Computed values

- LaAu11Al (C2/m): Meep, on r2SCAN wire grid polariser extinction ratio (ER) at 365 nm 22.2 dB, wire-grid pass-axis transmission (365 nm) 65 %
- MgRhCd (P2$_{1}$/c): Meep, on r2SCAN wire grid polariser extinction ratio (ER) at 365 nm 26.8 dB, wire-grid pass-axis transmission (365 nm) 66 %
- wolframite-type manganese molybdate: Meep, on r2SCAN with the gap of HSE06 wire grid polariser extinction ratio (ER) at 365 nm 16.8 dB, wire-grid pass-axis transmission (365 nm) 68 %
- CuAlTe2 (I-42d): Meep, on r2SCAN with the gap of HSE06 wire grid polariser extinction ratio (ER) at 365 nm 19.5 dB, wire-grid pass-axis transmission (365 nm) 70 %